Calculations on Mn5Co8Al3 (space group C2/m) with DFT (r2SCAN) yield a volume of 11.6 Å³/atom.
With r²SCAN+rVV10, we obtain for tetragonal NbAg2KSe4 (space group No. 121) a density of 5.06 g/cm³, an energy above competing phases of 80 meV/atom and a cohesive energy of 3.78 eV/atom.
Calculations on trigonal Ac2SeS2 (space group No. 164) with hybrid DFT (HSE06) yield a computed band gap of 3.24 eV.
Calculations on GdNiRhSi2 (space group I-4m2) with r²SCAN+rVV10 yield a largest atomic moment of 7.11 μB, a magnetisation of 1.18 T, a size of the spin polarisation at Fermi level of 15 % and a lead of parallel spins over the best other order of 8 meV per magnetic atom.